DFT results

According to PET-MAD corrected by r2SCAN, Sc2Te3 [R-3m] (temperature: 1200) has a thermal expansion anisotropy (α_max − α_min along the cell axes) from 300 K to 1200 K in MD with a DFT-corrected potential of 4.1 10⁻⁶/K.